Computed values

## Mg2GaGe (space group P21/m)
r²SCAN results
DOS at the Fermi level: 0.19 per eV per atom